Calculated properties

Crystal, Case, Method, Remark, Harmonic normal-mode frequency [1/cm]
α-cristobalite SiO2(101) with 4.9 single silanols per nm², "band of the Si-O stretch of OH bonded to Si (mixed with the bend of OH bonded to Si; motion of the slab's own bonds; the higher in wavenumber of 2 such; one mode per cell) at the reacting site before the step O-SiMe3* + ZrCp(NMe2)3 → O-Zr(C5H5)(NMe2)2* + SiMe3(NMe2) (earlier: SiMe3(NMe2) binds at O-H and loses NMe2 as HNMe2), 1.6 nm² cell", DFT (PBEsol), such values missed their lab check in r2SCAN+rVV10, 928